DFT results

| formula | space group | case | method | result |
|---|---|---|---|---|
| HfTaSe₄ | P3̄m1, #164 | neutral antisite hafnium on the tantalum sublattice, 24-atom supercell | r2SCAN+D3(BJ) | average outward relaxation of the first-neighbor shell around the defect 0.036 Å; largest atomic shift in the host crystal 0.038 Å |
| rock-salt MgSe | Fm-3m | (001) surface, 8.2 Å film | DFT-PBEsol | EA 3.5 eV |